According to rVV10, Bi2 In2 S3 Te3 (Pm) has an enthalpy of mixing ΔH$_{mix}$ from the R3m end members BiInS$_3$ and BiInTe$_3$ of 36.05 meV atom⁻¹.